First-principles data

half-Heusler NiHfSi, under 16 GPa
functional: PBE
remark: without LO-TO splitting
highest zone-center phonon: 344 cm⁻¹

AlBN₂ (R3m, rhombohedral)
functional: PET-MAD-S 1.6 (machine-learned potential)
remark: without LO-TO splitting
highest zone-center phonon: 1048 cm⁻¹

BiPtY (F4̄3m, cubic)
functional: r2SCAN
remark: without LO-TO splitting
highest zone-center phonon: 162 cm⁻¹

GaAlAu (F4̄3m, cubic)
functional: PBEsol
remark: without LO-TO splitting
highest zone-center phonon: 232 cm⁻¹